Calculated properties

compound; symmetry; case; functional; remark; photon energy at α = 1 × 10⁴ cm⁻¹ including spin-orbit coupling (SOC) [eV]
diyttrium tritelluride; Fddd; gap: HSE06, wavelength: 589, thickness: 500; r2SCAN with spin-orbit coupling, by independent particles and with the shift to HSE06's gap, where absorption reaches 1 per μm; 1.01 eV above the gap; 1.93
Pb2OF2; P42/nmc; gap: HSE06, wavelength: 589, thickness: 500; r2SCAN with spin-orbit coupling, by independent particles and with the shift to HSE06's gap, where absorption reaches 1 per μm; by direct transitions alone, 0.20 eV above the indirect gap; 3.90